Computed values

K2O2 (P63/mmc, no. 194) by DFT (PBE) -> volumetric mass density 2.42 g cm⁻³, formation energy ΔEcp relative to the most competing phases 52 meV atom⁻¹, crystal binding energy relative to isolated atoms 2.99 eV atom⁻¹ [experiment: K2O2 (Cmce): density 2.4 g/cm³]
Mn4Co4SiP3 (Pm, no. 6) by DFT (r2SCAN) -> cell volume per atom 11.5 Å3/atom
CsGa3 (I-4m2, no. 119) by DFT (r2SCAN) -> volumetric mass density 5.46 g cm⁻³, formation energy ΔEcp relative to the most competing phases -39 meV atom⁻¹, crystal binding energy relative to isolated atoms 2.53 eV atom⁻¹
TmN (Fm-3m, no. 225) by DFT (r2SCAN) -> E_f -2.12 eV atom⁻¹ [experiment: formation enthalpy -334 kJ/mol (rock salt)]
InBr (Cmcm, no. 63) by G0W0@r2SCAN, before the exciton -> one-shot GW bandgap before subtracting the exciton binding energy 1.82 eV
VFe4B8 (Immm, no. 71) by DFT (r2SCAN) -> volumetric mass density 5.89 g cm⁻³, formation energy ΔEcp relative to the most competing phases 97 meV atom⁻¹, crystal binding energy relative to isolated atoms 5.85 eV atom⁻¹, D(EF) 0.26 per eV per atom
trirutile Cr2WO6 by DFT (r2SCAN) -> volumetric mass density 6.85 g cm⁻³, formation energy ΔEcp relative to the most competing phases -14 meV atom⁻¹, crystal binding energy relative to isolated atoms 5.95 eV atom⁻¹ [experiment: density 6680 kg/m³]
Li4Cu2S3 (Fmmm) by r2SCAN+rVV10 -> magnetic moment 0.00 Bohr magnetons per atom
CsSO3F (Ima2, no. 46) by an optimally tuned hybrid (PBE-based, with a spin-orbit correction) -> computed lowest direct band gap minus fundamental band gap from the optimally tuned hybrid 0.00 eV
RbMo3Te3 (P63/m, no. 176) by hybrid DFT (HSE06) -> computed energy gap 0.00 eV
PbBeSiO4 (P63, no. 173) by DFT (PBE) -> volumetric mass density 5.62 g cm⁻³, formation energy ΔEcp relative to the most competing phases -3 meV atom⁻¹, crystal binding energy relative to isolated atoms 5.72 eV atom⁻¹
Cs2AgF (R-3m) by hybrid DFT (HSE06) -> computed energy gap 1.27 eV
K2HfS3 (P63/mcm, no. 193) by DFT (r2SCAN) -> magnetic moment 0.00 Bohr magnetons per atom
rhombohedral Al4C3 (R-3m, no. 166) by diffusion Monte Carlo on cohesion (with LDA's fixed nodes) -> DMC atomization energy per atom 5.50 eV atom⁻¹
Na2Y2CdTe5 (P3m1, no. 156) by r2SCAN+rVV10 -> volumetric mass density 5.07 g cm⁻³, formation energy ΔEcp relative to the most competing phases 18 meV atom⁻¹, crystal binding energy relative to isolated atoms 3.83 eV atom⁻¹
YNI (P21/c, no. 14) by r2SCAN+rVV10 -> computed smallest direct gap 2.07 eV
Cs2NaYbCl6 (Fm-3m, no. 225) by DFT (r2SCAN) -> volumetric mass density 3.68 g cm⁻³, formation energy ΔEcp relative to the most competing phases -27 meV atom⁻¹, crystal binding energy relative to isolated atoms 3.59 eV atom⁻¹
NbSiP (P4/nmm) by DFT (r2SCAN) -> magnetic moment 0.00 Bohr magnetons per atom
LiLaB2O5 (C2221) by hybrid DFT (HSE06) -> computed smallest direct gap 7.08 eV
GeAs4Te7 (P3m1, no. 156) by optB86b-vdW -> E_f 0.02 eV atom⁻¹
BaBe3O4 (P-62c, no. 190) by DFT (r2SCAN) -> cell volume per atom 10.8 Å3/atom
NaVH4 (P4/mmm) by DFT (r2SCAN) -> volumetric mass density 2.59 g cm⁻³, formation energy ΔEcp relative to the most competing phases 31 meV atom⁻¹, crystal binding energy relative to isolated atoms 2.72 eV atom⁻¹, D(EF) 0.05 per eV per atom
Ni6Ge2P (P-6) by DFT (r2SCAN) -> computed energy gap 0.00 eV
double perovskite La2NiMoO6 by DFT (r2SCAN) -> largest atomic magnetic moment 1.59 μ_B, magnetization 0.00 T, min(E_non-FM) − EFM -31 meV per magnetic atom
NbMnSi (P-62m, no. 189) by DFT (PBE) -> E_f -0.58 eV atom⁻¹
YAcCl6 (P-3, no. 147) by r2SCAN+rVV10 -> cell volume per atom 25.9 Å3/atom
ordered Fr2PdBr2.5Cl1.5 (Pmm2, no. 25) by r2SCAN+rVV10 -> magnetic moment 0.00 Bohr magnetons per atom
MgPdHg (P-3m1, no. 164) by DFT (r2SCAN) -> E_f -0.39 eV atom⁻¹
K2NiF4-type Sr2CoO4 by DFT (r2SCAN) -> volumetric mass density 5.58 g cm⁻³, formation energy ΔEcp relative to the most competing phases 9 meV atom⁻¹, crystal binding energy relative to isolated atoms 5.11 eV atom⁻¹, D(EF) 0.16 per eV per atom
BaPo2 (I4/mcm, no. 140) by r2SCAN+rVV10 -> E_f -1.23 eV atom⁻¹
ordered Rb0.5K1.5PdC2 (P3m1, no. 156) by r2SCAN+rVV10 -> cell volume per atom 24.0 Å3/atom
Ni2PdSe3 (P63/mcm, no. 193) by DFT (r2SCAN) -> cell volume per atom 16.8 Å3/atom